DFT results

SrGa4Te7 [Pmn2_1] / r²SCAN+rVV10 / average Bader volume per Sr atom: 25.2 Å^3 / average Bader volume per Ga atom: 17.6 Å^3 / average Bader volume per Te atom: 43.3 Å^3
La2NSe [R-3m] / r²SCAN / average Bader volume per La atom: 21.9 Å^3 / average Bader volume per N atom: 17.9 Å^3 / average Bader volume per Se atom: 30.6 Å^3